Simulation summary

| crystal | space group | functional | mean electron mass [m_e] |
|---|---|---|---|
| ScSnGeSbSe₂S₃ | P3m1 | r²SCAN | 0.67 |